Simulation summary

With rev-vdW-DF2, we obtain for the band of the antisymmetric deformation of SnH3 bonded to Si (2 modes per cell) at the reacting site after the step SnH4(g) → SnH3* + H* (at an adatom and the nearest rest atom (bare Si and bare Si)) on clean Si(111)-2×2 with adatoms (in-plane cell area of 1.5 nm²) (remark: not checked against measurements; the product may have lower forms) an IR intensity per cell with the field normal to the surface of 0.1 km/mol.

Calculations on the band of the Si-N stretch of NH2 bonded to Si (mixed with the motion of the slab's own bonds; 3 modes per cell) at the reacting site before the step N-H* + Hf(OMe)4 → N-Hf(OMe)3* + MeOH on β-Si3N4(0001) with 6.0 NH2 and 6.0 NH per nm² (1.5 nm² cell) with DFT-PBEsol (remark: not checked against measurements) yield an IR intensity per cell with the field normal to the surface of 50 km/mol.

Calculations on the band of the O-H stretch of hydrogen-bonded OH bonded to Si (the lower in wavenumber of 2 such; one mode per cell) at the reacting site after the step O-SiHCl2* + H2O → O-SiHCl(OH)* + HCl (earlier: SiHCl3 binds at O-H and loses Cl as HCl) on amorphous SiO2 with 4.1 OH per nm² (1.5 nm² cell) with r²SCAN+rVV10 (remark: not checked against measurements; one small patch, and a learned potential made the glass; the product may have lower forms) yield an IR intensity per cell with the field normal to the surface of 5.5 km/mol.

Calculations on the band of the bend of SiH bonded to two C and Si (the lower in wavenumber of 2 such; one mode per cell) at the reacting site before the step C2H2(g) → C2H2* (at the two atoms of one dimer (bare Si and bare Si)) on otherwise H-covered 3C-SiC(001)-2×1 (1.5 nm² cell) with DFT-PBEsol (remark: not checked against measurements; less sure, as it couples to atoms that were held) yield an IR intensity per cell with the field normal to the surface of 0.2 km/mol.

Calculations on the band of the bend of GeH bonded to three Ge (16 modes per cell) on H-passivated Ge(100)-2×1 surface made up of H–Ge–Ge–H dimers (in-plane cell area of 1.3 nm²) with DFT-PBEsol (remark: not checked against measurements) yield an IR intensity per cell with the field normal to the surface of 1.7 km/mol.